Calculated properties

formula & space group & case & measured & functional & result \\
\hline
AsAuCsK & Ama2 & - & - & hybrid DFT (HSE06) & volume 34 Å³ per atom \\
hexagonal TeZn & P6_3mc & - & a = 4.31, c = 7.09 Å (hexagonal high-temperature form, high-temperature form, above 430 C); TeZn (cubic, F-43m): density = 5.636 g/cm³ (single crystal, 298 K) & DFT (PBEsol) & lattice constant a 4.280 Å; lattice constant c 7.046 Å; density 5.734 g/cm³; mean distance to the nearest neighbour 2.627 Å; mean distance from Zn to its 4 nearest neighbours 2.628 Å \\
Ni5Os & Cmmm & - & - & DFT (PBEsol) & volume 11 Å³ per atom \\
V2AlC MAX phase & P63/mmc & +4.5% uniaxial strain along [1-100], other dimensions held & - & PET-MAD-S 1.6 (machine-learned potential) & lowest optical phonon at the zone centre (negative if imaginary) 98.99 cm⁻¹ \\
C2Ge2Mn3Ta & P3m1 & - & - & BEEF-vdW & net moment 0.7 μB per atom \\
MgPb2S5Sn2 & R-3m & - & - & optB86b-vdW & density of states within about 0.2 eV of the Fermi level 0.018 states/eV per atom \\
Mo4NbTaW2 & P4/mmm & - & - & PET-MAD-S 1.6 (machine-learned potential) & shear modulus (Hill average) 96.93 GPa; Young's modulus (Hill average) 248.1 GPa; elastic constant C11 313.9 GPa; elastic constant C12 128.2 GPa; elastic constant C13 120.8 GPa; elastic constant C33 323.8 GPa \\
Sc4Mn5RuSn2 & C2/m & - & - & r2SCAN+rVV10 & density of states within about 0.4 eV of the Fermi level 0.723 states/eV per atom; spin polarisation near the Fermi level -42.21 %; largest spin moment on one atom 3.823 μB \\